Calculated properties

TlBa2CuO5 in P4/mmm
functional: HSE06
calculated E$_{g}$ (one spin channel): 0.72 eV

C$_{8}$H$_{6}$BCl$_{2}$N in P$\bar{1}$
functional: r²SCAN+rVV10
electron density-of-states effective mass: 8.5 m0
effective DOS N$_{c}$ (T = 300 K): 6.3e+20 cm⁻³
energy of the next conduction band above the lowest one: 0.01 eV
valence-band hole effective mass: 10 m0
density of states effective mass of holes: 7.7 m0
300 K effective density of valence-band states N$_{V}$: 5.3e+20 cm⁻³

KPuO$_{2}$(CO$_{3}$) in P6$_{3}$/mmc
functional: HSE06
calculated bandgap energy: 4.54 eV

CaCu4As2 in P42/mnm
functional: HSE06
calculated bandgap energy: 0.00 eV

K$_{4}$P$_{2}$S$_{6}$·4H$_{2}$O in P2$_{1}$/c
functional: HSE06
calculated bandgap energy: 4.04 eV

ZnCr2O7 in P21
functional: r2SCAN
nearest-neighbour Cr–O distance: 1.56 Å
nearest-neighbour Zn–O distance: 1.94 Å

Cr$_{3}$CoIr$_{4}$ in I4/mmm
functional: r2SCAN
shear modulus: 164 GPa
modulus of elasticity: 402 GPa
negative ratio of transverse to axial strain: 0.23
density ρ: 15.4 g/cm³
bulk modulus B: 247 GPa
universal anisotropy factor A$_{U}$: 0.57

NiPt2Zn in Cmmm
functional: r2SCAN
per-atom electron population of the occupied Ni(3d) states: 8.7
barycentre of the filled part of the Ni 3d band referenced to the Fermi energy: -1.82 eV
per-atom electron population of the occupied Pt(5d) states: 9.2
barycentre of the filled part of the Pt 5d band referenced to the Fermi energy: -3.44 eV
per-atom electron population of the occupied Zn(3d) states: 10
barycentre of the filled part of the Zn 3d band referenced to the Fermi energy: -7.30 eV

sodium cadmium phosphate in Pnma
functional: HSE06
calculated bandgap energy: 4.90 eV

La$_{2}$Ni$_{4}$InAs$_{3}$ in P$\bar{4}$m2
functional: r2SCAN
imaginary part of the interband dielectric function at 0.5 eV: 55
imaginary part of the interband dielectric function at 0.75 eV: 32
imaginary part of the interband dielectric function at 1 eV: 17
imaginary part of the interband dielectric function at 1.25 eV: 17
imaginary part of the interband dielectric function at 1.5 eV: 16
imaginary part of the interband dielectric function at 2 eV: 15

Ba$_{2}$Pd$_{4}$SnAs$_{3}$ in P$\bar{4}$m2
functional: r2SCAN
λ at the reflectance dip: 470 nm
dip reflectance: 22 %

Na$_{2}$AgInF$_{6}$ in R3
functional: r2SCAN
second-order elastic constant C$_{11}$: 74.3 GPa
second-order elastic constant C$_{12}$: 47.0 GPa
second-order elastic constant C$_{13}$: 35.8 GPa
second-order elastic constant C$_{33}$: 52.9 GPa
second-order elastic constant C$_{44}$: 14.4 GPa
second-order elastic constant C$_{14}$: 0.7 GPa